{"compound": "MgIn₆Sn₂", "space_group": "P-3m1, no. 164", "system": "(11-20) face, 10.3 Å thick film", "method": "mTASK", "remark": "doubtful", "electron work function [eV]": 3.35}
{"compound": "MgZrIrIn", "space_group": "F-43m, no. 216", "system": "(110) face, 4.6 Å thick film", "method": "DFT-LDA", "electron work function [eV]": 3.62}
{"compound": "Nb3Rh7", "space_group": "C2/m", "system": "(100) surface, 6.9 Å film", "method": "DFT-LDA", "electron work function [eV]": 4.27}
{"compound": "HfTi₃Pd₂", "space_group": "P4mm, no. 99", "system": "(110) face, 4.4 Å thick film", "method": "DFT (PBEsol)", "electron work function [eV]": 4.18}
{"compound": "Sc8InS4", "space_group": "I4/m", "system": "(101) surface, 6.9 Å film", "method": "HSE06 hybrid DFT", "electron work function [eV]": 3.16}
{"compound": "Sc₂NiAl", "space_group": "P4/mmm, no. 123", "system": "(110) face, 11.3 Å thick film", "method": "DFT-LDA", "electron work function [eV]": 3.94}
{"compound": "CaLaCo₄As₄", "space_group": "P4/mmm, no. 123", "system": "(101) face, 14.8 Å thick film", "method": "vdW-DF2", "electron work function [eV]": 4.70}
{"compound": "SrPtIn", "space_group": "P2₁3, no. 198", "system": "(001) face, 7.0 Å thick film", "method": "r2SCAN meta-GGA", "electron work function [eV]": 3.74}
{"compound": "TaNb₂CrN₂", "space_group": "P4/nmm, no. 129", "system": "(100) face, 4.6 Å thick film", "method": "HSE06 hybrid DFT", "electron work function [eV]": 3.88}
{"compound": "ThAsS", "space_group": "P4/nmm, no. 129", "system": "(101) face, 3.6 Å thick film", "method": "r2SCAN meta-GGA", "electron work function [eV]": 3.69}
{"compound": "CuAlGe", "space_group": "F-43m", "system": "(110) surface, 6.1 Å film", "method": "r²SCAN+D3(BJ)-ATM+SOC", "electron work function [eV]": 4.75}
{"compound": "NbPd₇", "space_group": "I4/mmm, no. 139", "system": "(100) face, 3.9 Å thick film", "method": "r²SCAN+SOC", "electron work function [eV]": 4.87}
{"compound": "BaPd₂Au", "space_group": "R-3m, no. 166", "system": "(11-20) face, 6.9 Å thick film", "method": "DFT (PBEsol)", "electron work function [eV]": 3.69}
{"compound": "NbMnCoGa", "system": "(110) surface slab, ~10 Å thick", "method": "DFT (PBEsol)", "electron work function [eV]": 4.62}
{"compound": "BaCo₂Ga₅", "space_group": "Immm, no. 71", "system": "(010) face, 13.7 Å thick film", "method": "N12", "electron work function [eV]": 3.33}
{"compound": "MgZr", "system": "(001) surface slab, ~10 Å thick ({100} of the parent cubic lattice), outermost Mg replaced by Cd", "method": "EV93", "electron work function [eV]": 3.09}